Simulation summary

DFT (PBEsol) gives VPt₅ in Cmmm (remark: without LO-TO splitting) a highest optical phonon frequency at Γ of 220 cm-1. DFT (PBEsol) gives Cs₂FeCdC₆N₆ in Fm3̄m (at 4 GPa) a wavenumber of the lowest-lying optical phonon at the Brillouin zone centre (negative if imaginary) of -108.9 cm-1. DFT (PBEsol) predicts that Be₂STe in I4̄2d (remark: without LO-TO splitting) has a highest optical phonon frequency at Γ of 595 cm-1. DFT (r2SCAN) predicts that rutile GeO2 in P42/mnm (+0.8% uniaxial strain along [001]) has an average lateral strain of -0.268 %.